First-principles data

Crystal & Symmetry & Case & Method & Work function [eV] \\
\hline
(011) BaNb$_{3}$O$_{6}$ surface & Immm & - & DFT-r2SCAN & 2.20 \\
(110) Co$_{4}$Fe$_{4}$Ti surface & I4/mmm & - & DFT-r2SCAN & 4.82 \\
Ti2Ir3Zn & C2/m & (001) surface & DFT-PBEsol & 4.80 \\
(112) CoNi$_{2}$W surface & I4/mmm & - & DFT-r2SCAN & 5.14 \\
(312) La$_{2}$Si surface & I4/mcm & - & DFT-r2SCAN & 2.51 \\
(015) MoN$_{3}$Th$_{2}$ surface & Immm & - & DFT-r2SCAN & 2.33 \\
(110) GaInOs surface & Fdd2 & - & r2SCAN+rVV10 & 4.43 \\
(001) O$_{6}$Ta$_{2}$V surface & I4$_{1}$/amd & - & DFT-r2SCAN & 2.88 \\
(100) Heusler HfRu$_{2}$Sn surface & - & - & DFT-r2SCAN & 3.48 \\
OsBeSi & I4mm & (110) surface & DFT-r2SCAN & 4.64 \\
(310) Ag$_{4}$Ga$_{2}$Mg$_{5}$ surface & Pbam & - & DFT-r2SCAN & 3.89 \\
Ti2BN & P-3m1 & (10-12) surface & DFT-r2SCAN & 3.68 \\
U3Rh4P4 & Immm & (015) surface & DFT-r2SCAN & 3.73 \\
Pt2GaAl & P21 & (100) surface & r2SCAN+rVV10 & 4.66 \\
(100) Ru$_{2}$Si$_{2}$Th surface & Fddd & - & DFT-r2SCAN & 4.07 \\
(001) As$_{2}$Hf$_{3}$ surface & Pnma & - & DFT-r2SCAN & 3.74 \\